We ran rev-vdW-DF2 on HfCdRb₂Se₄ in P6̄m2, #187 (+1.5% biaxial strain in the (0001) plane) and found that its average volume per atom is 34.9 Å3/atom.
We ran GGA-PBE on Ga₆PdAg in P4/mmm, #123 and found that its ΔH_f is -0.10 eV per atom.